Calculated properties

crystal, space group, system, method, remark, substitution energy E_sub [eV]
TaNi₃, #194, "Mo_Ta, 1/6 substitution", PET-OMat-S (machine-learned potential), -, 1.33
NiIn₂GeO₆, #146, "Ga_Ge, 1/4 substitution", HSE06 hybrid DFT, doubtful: it includes the strain energy of another functional's geometry, 1.71
GeSi₅, #3, "C_Ge, 1/8 substitution", r2SCAN+rVV10+SOC, doubtful: it includes the strain energy of another functional's geometry, 1.19
KNaLi₂S₂, #99, "Ba_K, 1/4 substitution", HSE06 hybrid DFT, doubtful: it includes the strain energy of another functional's geometry, 0.50
L12 TiRh₃, -, "Al_Ti, 1/8 substitution", r2SCAN+SOC, doubtful: it includes the strain energy of another functional's geometry, 0.65
HfZr2Ta3N6, P3m1, "Ru substituting for Ta (site 1 of 3), 1 in 12", r2SCAN meta-GGA, -, 3.86
CdCN2, R-3m, "Ge substituting for Cd, 1 in 16", r2SCAN meta-GGA, -, 1.62
Zr₂Co₃Si₅, #15, "Ge_Si (site 1 of 3), 1/20 substitution", MACE-MPA-0 (machine-learned potential), -, 0.72